Computed values

- monoclinic HfZr₄SSe₉ in Cm: r2SCAN+D3(BJ) density 5.655 g/cm³, mean distance to the nearest neighbour 2.653 Å, lattice constant a 32.59 Å, lattice constant b 3.766 Å, lattice constant c 6.153 Å, β of the conventional cell 90.03 °
- monoclinic Ga₃AlP₂NAs in Pm: r2SCAN meta-GGA density 4.370 g/cm³, mean distance to the nearest neighbour 2.182 Å, lattice constant a 6.100 Å, lattice constant b 3.720 Å, lattice constant c 6.481 Å, β of the conventional cell 90.29 °
- tetragonal HfTa₃ in P4/mmm: r2SCAN meta-GGA density 15.85 g/cm³, mean distance to the nearest neighbour 2.906 Å, mean distance from Ta to its 8 nearest neighbours 2.906 Å, mean distance from Hf to its 8 nearest neighbours 2.906 Å
- monoclinic Sr₄Al₂Ge₂AsP in Pm: r2SCAN meta-GGA density 3.716 g/cm³, mean distance to the nearest neighbour 2.634 Å, lattice constant a 7.611 Å, lattice constant b 4.270 Å, lattice constant c 9.441 Å, β of the conventional cell 107.3 °
- orthorhombic Cs₂CuMnI₂Cl₄ in Fmmm: r2SCAN meta-GGA density 4.058 g/cm³, mean distance to the nearest neighbour 2.670 Å, lattice constant a 9.895 Å, lattice constant b 11.15 Å, lattice constant c 11.56 Å, mean distance from Cl to its nearest neighbour 2.301 Å
- Na2NiSe2 in Cmc21: DFT (PBEsol) density 4.168 g/cm³, mean distance to the nearest neighbour 2.574 Å, lattice constant a 3.499 Å, lattice constant b 10.74 Å, lattice constant c 11.13 Å, mean distance from Ni to its 4 nearest neighbours 2.325 Å
- monoclinic Pb₃Zn₂Sn₃S₈ in Cm: DFT (PBEsol) density 6.143 g/cm³, mean distance to the nearest neighbour 2.519 Å, lattice constant a 30.59 Å, lattice constant b 3.947 Å, lattice constant c 6.178 Å, β of the conventional cell 98.30 °
- monoclinic Sc₆GeTe₅ in C2/m: r2SCAN meta-GGA density 5.444 g/cm³, mean distance to the nearest neighbour 2.773 Å, lattice constant a 7.155 Å, lattice constant b 12.40 Å, lattice constant c 7.151 Å, β of the conventional cell 109.5 °